DFT results

When the reaction Cl* + H* → HCl(g) (recombinative desorption) at the two atoms of the upper terrace's last dimer (Si-Cl and Si-H) on otherwise H-terminated Si(001)-(2×1) with rebonded SB steps (4.73 nm² slab cell) is calculated with transition-state theory on rev-vdW-DF2//r2SCAN+rVV10 (remark: r2SCAN+rVV10 missed its lab check on barriers; a bare dimer is flat rather than buckled in some state; the products lie above the transition state), the base-10 logarithm of the barrier-crossing rate constant in s⁻¹ at 400 °C is -4.5, the base-10 logarithm of the barrier-crossing rate constant in s⁻¹ at 600 °C is -0.2, the base-10 logarithm of the barrier-crossing rate constant in s⁻¹ at 800 °C is 2.4 and the base-10 logarithm of the barrier-crossing rate constant in s⁻¹ at 1000 °C is 4.2.
When RuAl (CsCl structure) Σ3 (112)[11̄0] STGB containing Co substituted for Ru (with 4.59 solute atoms per square nanometre) is calculated with LDA + Landauer transport (remark: the same calculation in r2SCAN missed its lab check on pure metals' clean boundaries; the solute changed the boundary's structure; what a magnetic solute adds depends strongly on the functional; may not be converged), the change in specific resistance relative to the clean grain boundary is 0.419 fΩ m², the specific resistance (resistance × area) is 1.04 fΩ m², the average probability of electron reflection is 58.7 % and the G/A (Landauer) is 0.5657 ×10¹⁵ S/m².
When the elementary step AlH(CH₃)F* → AlHF* + CH₃* on Al-terminated γ-phase TiAl(110) is calculated with r2SCAN+rVV10//rev-vdW-DF2 (remark: the same calculation in rev-vdW-DF2 missed its lab check; the slab's lower magnetic state isn't used), the activation barrier relative to the adsorbed reactant is 0.87 eV and the apparent activation energy relative to the gas-phase reactant is -1.27 eV.
When Nb_Ge in zinc blende Ge₀.₅Si₀.₅ is calculated with r²SCAN, the Q_Bader(Nb), q = +1 is 0.87 e, the Q_Bader(Nb), q = 0 is 0.88 e and the Q_Bader(Nb), q = -1 is 0.82 e.
When the F_O defect in a-In-Ga-Zn-O with a cation ratio of In:Ga:Zn = 2:1:3 (O position with first-shell Zn at 1.98, 2.02 Å and In at 2.07, 2.23 Å in the undefected host, EF at the CB minimum, (1/2)F₂ and (1/2)O₂ as energy references) is calculated with HSE06 (remark: a learned potential made the glass; not checked against measurements; one site in one model), the defect formation energy, q = +1 is -0.77 eV.
We ran r2SCAN+rVV10 on polar orthorhombic (Pca21) Hf₀.₅Zr₀.₅O₂ with Ti on 6.25% of the cation sites ((111)-oriented film, ε = -3% (biaxial), one Hf₁₅Zr₁₅Ti₂O₆₄ special quasirandom structure, monodomain, x1 along the long cell axis, x3 along P referenced to fluorite) (remark: not checked against measurements) and found that its d33,eff of a clamped film along the film normal is -3.45 pm/V.
When CrB-type ZrAl (Cmcm) (r2SCAN structure, axes a < c < b) is calculated with LAK, the ρλ along the a axis at constant λ is 7.29 ×10⁻¹⁶ Ω m², the resistivity–mean free path product for transport along b, constant-λ approximation is 22.2 ×10⁻¹⁶ Ω m², the ρ₀λ product along c (constant mean free path approximation) is 21.1 ×10⁻¹⁶ Ω m² and the constant-mean-free-path ρλ (harmonic mean over the three principal axes) is 13.1 ×10⁻¹⁶ Ω m².
When gas-phase negative ion formation via e⁻ + WO₂(NH₂) → WO(NH₂)⁻ + O is calculated with PBE0-D3(BJ)//ωB97X-D3(BJ) (remark: not checked against measurements; a ground state's spin is unsure), the thermodynamic threshold (T = 0 K) is 6.23 eV.
When wurtzite AlN co-doped with Mg (16.7% of cation sites) and Hf (16.7% of cation sites) ((0001) layer biaxially strained by 0%, one Al₃₂Mg₈Hf₈N₄₈ quasirandom cell, no configurational averaging) is calculated with PBEsol (remark: not checked against measurements), the static relative permittivity εr normal to c at constant strain is 9.48 and the static dielectric constant along c at fixed strain is 12.79.
We ran r²SCAN on an In atom (bonded to 5 O; 3.07 Å from the defect) at interstitial H (charge -1; as a hydroxyl; nearest metals Zn at 2.4 Å, In at 2.6 Å, In at 2.8 Å, In at 2.9 Å and In at 3.1 Å) in amorphous oxide with a metal composition of In:Ga:Zn = 5:1:6 (remark: such values missed their lab check, which had only other elements; a learned potential made the glass; metals trap two of the electrons, and in HSE06 such forms are almost never as stable as charge +1; includes a lasting rearrangement of the glass; the sign means little, as η is near 1) and found that its nuclear quadrupole interaction constant C_Q(¹¹⁵In) is -216 MHz and its asymmetry parameter η of the electric field gradient tensor is 0.98.
When an In atom (bonded to 5 O at 2.11 to 2.29 Å) in a-InZnO (In:Zn = 1:5) (pristine, quenched model 2) is calculated with LAK on r2SCAN geometries (remark: such values missed their lab check, which had only other elements; a learned potential made the glass), the nuclear quadrupole interaction constant C_Q(¹¹⁵In) is 159 MHz.
We ran r2SCAN+rVV10 on the ligand transfer F* + Hacac → acac* + HF, which hands acac to a top In atom (originally bonded to 3 O and 3 F) on surface-fluorinated bixbyite In₂O₃(111) (F coverage: 3.4 atoms/nm²) (lateral cell area of 1.78 nm²) (remark: the ligand ends on another atom) and found that its O-In distance in the product between the atoms that were meant to bond is 3.85 Å.
When the gas-phase dissociative electron attachment e⁻ + n-C5H12 → CH3CH2CHCH2CH3 + H⁻ (parent molecule: pentane) is calculated with r2SCAN-D4//ωB97X-D3(BJ) (remark: not checked against measurements), the thermodynamic threshold (T = 0 K) is 3.24 eV.
We ran r2SCAN+rVV10 on perovskite CaTiO₃ with 2 La substituting for Ca and 1 Ca vacancy per 8 formula units (stress-free Pmm2 phase, lowest-energy configuration sampled) (remark: not checked against measurements) and found that its maximum displacement of oxygen atoms from their ideal sites is 0.44 Å.
We ran optB88-vdW//r2SCAN+rVV10 on the reaction O-H* + SiMe2Cl2 → O-SiMe2Cl* + HCl (SiMe2Cl2 = dichlorodimethylsilane) on amorphous SiO₂ with 4.1 OH per 100 Å² of surface (lateral cell area: 1.45 nm²) (remark: r2SCAN+rVV10 missed its lab check on barriers; one patch of a glass that a learned potential made; the reference surface relaxed to a lower form; the slab has a lower form) and found that its ETS relative to the separated reactants is 0.15 eV.
We ran B2GP-PLYP-D3(BJ)//ωB97X-D3(BJ) on the electron-induced ion-pair dissociation of gaseous Ir(C₂H₄)(CO) into C₂H₄⁺ and Ir(CO)⁻ (remark: not checked against measurements; includes a large, rough spin-orbit shift) and found that its thermodynamic threshold (T = 0 K) is 10.50 eV.